Task: estimate the DFT-r2SCAN result for Zr3VFe4 (#123).
Answer: mean interband ε2 from 800 to 2500 nm 30

Task: estimate the DFT-r2SCAN result for Y3Ru2Pt (#123).
Answer: field gradient Vzz (Ru) 0.98 ×10²¹ V/m², field gradient's asymmetry (Ru) 0.00, quadrupole coupling size (Ru) 10.9 MHz and highest NQR line (Ru) 3.27 MHz

Q: What does DFT-r2SCAN give for Ra3Tc2O8 (#166)?
A: The mean electron effective mass is 3.30 electron masses.

Task: estimate the DFT-r2SCAN result for TiTaMo (#63).
Answer: states at Fermi level with spin-orbit coupling 0.99 per eV per atom